ωB97M-V//r²SCAN+rVV10 run on F2 adsorbed on Si(111), with one Cl on each top Si atom, coverage 0.87 per nm², reacted: split into 2 × F (on Si), 1 F-F bond opened (remark: not checked against measurements; other products may be lower) finished: reactive adsorption energy from the gas (negative if exothermic) = -6.30 eV
HSE06-D3//r²SCAN+rVV10 run on F₂ on Si₀.₅Ge₀.₅(100) whose Si–Ge dimers carry OH on Si and H on Ge, alternating sides along the row, coverage 0.82 per nm², reacted: split into 2 × F (on Si), 1 F-F bond opened (remark: not checked against measurements; one random arrangement of the alloy) finished: reactive adsorption energy from the gas (negative if exothermic) = -7.84 eV
RPBE-D3//r²SCAN+rVV10 run on HBr on alpha-cristobalite SiO₂(101) bearing 4.9 surface OCH₃ groups per nm², coverage 0.61 per nm², reacted: split into CH3Br (with CH3 from the surface, unbound) and H (on O), 1 Br-H bond opened (remark: not checked against measurements; other products may be lower) finished: reactive adsorption energy from the gas (negative if exothermic) = -0.80 eV
rev-vdW-DF2//r²SCAN+rVV10 run on hexafluorobutadiene adsorbed on bare hexagonal La2O3(0001), coverage 0.83 per nm², reacted: split into 3 × F (on La) and C4F3 (on La and O), 3 C-F bonds opened (remark: not checked against measurements; other products may be lower) finished: reactive adsorption energy from the gas (negative if exothermic) = -4.94 eV
HSE06-D3//r²SCAN+rVV10 run on trisilylamine adsorbed on bare β-Si3N4(0001), coverage 0.67 per nm², reacted: split into Si3NH6 (on N and Si) and 3 × H (on Si), 3 Si-H bonds opened (remark: not checked against measurements; the surface is metastable, as it has a lower form; other products may be lower) finished: reactive adsorption energy from the gas (negative if exothermic) = -8.90 eV